Calculated properties

Bi2Si3O9 in P63/m, -1.5% biaxial strain in the (10-10) plane by r2SCAN meta-GGA -> CBM effective mass 0.91 m_0
HfO2 in P42/nmc by AK13 -> CBM effective mass 0.92 m_0
BeHg3S4 in P-43m by HSEsol -> CBM effective mass 0.14 m_0
ordered PbCd0.5Zn0.5Se2 in Pm by GGA-PBEsol -> CBM effective mass 0.47 m_0
Na2SiSe3 in Cmc21, -1% biaxial strain in the (001) plane by r2SCAN meta-GGA -> CBM effective mass 0.75 m_0
BaTa2Se2S4 in Cm, at 0.5 GPa by MS-B86bl -> CBM effective mass 0.99 m_0
Mg2Sn2P3As in C2 by MN15-L -> CBM effective mass 0.35 m_0
V4Co5Sb5 in I-4, +2% biaxial strain in the (100) plane by r2SCAN meta-GGA (remark: doubtful) -> CBM effective mass 1.20 m_0
ordered K1.5Rb1.5H2F in C2 by r²SCAN+D3(BJ)-ATM+SOC -> CBM effective mass 0.66 m_0
ordered In0.75Al0.25P0.75As0.25 in Cm, +2.4% biaxial strain in the (010) plane by r²SCAN+D3(BJ) -> CBM effective mass 0.09 m_0
Hg4P6N12O in I-43m by r2SCAN meta-GGA -> CBM effective mass 0.79 m_0
InGaS3 in P61, at 4.5 GPa by r2SCAN meta-GGA (remark: doubtful) -> CBM effective mass 0.68 m_0